Simulation summary

r2SCAN meta-GGA gives Ca3MgSe4 (space group Pm-3m) a volume of 25.0 Å^3/atom.
PET-OMat-S (machine-learned potential) predicts that MgS2Te2Zn3 (space group C2) (+1.6% axial strain in the [100] direction) has a volume of 25.5 Å^3/atom.
PBEsol0+SOC gives Cd2Mg2SeTe3 (space group R3m) a calculated VBM–CBM gap of 2.24 eV.
sX-LDA gives L12 Pt3Sn a mean density of states in a window of roughly ±0.2 eV centred on E_F of 0.148 states/eV per atom.